| formula | space group | case | method | result |
|---|---|---|---|---|
| cubic MnFePd$_6$ | Fm$\bar{3}$m | biaxial ε$_∥$ = -1.5%, (001) plane | GGA-PBE | DOS near E$_F$ (about ±0.2 eV) 0.753 states/eV per atom; largest atomic spin magnetic moment 3.735 μ_B |
| hexagonal Cr$_3$Fe$_3$Sn$_2$ | P$\bar{6}$m2 | +1% [0001] uniaxial strain | vdW-DF-cx | DOS near E$_F$ (about ±0.2 eV) 0.712 states/eV per atom; spin polarization ratio near the Fermi energy 16.25 %; largest atomic spin magnetic moment 2.179 μ_B |
| trigonal ordered Sn$_{0.375}$Si$_{0.125}$Ge$_{0.5}$ | P3m1 | +3% [0001] uniaxial strain | GGA-PBE | DOS near E$_F$ (about ±0.2 eV) 0.206 states/eV per atom; energy relative to the unstrained structure 6.786 meV/atom; axial stress under uniaxial loading (tensile positive) 2.720 GPa |
| B2 W$_{0.5}$Mo$_{0.5}$ | - | -3% [111] uniaxial strain | GGA-PBE | DOS near E$_F$ (about ±0.2 eV) 0.528 states/eV per atom; energy relative to the unstrained structure 16.45 meV/atom; axial stress under uniaxial loading (tensile positive) -11.37 GPa |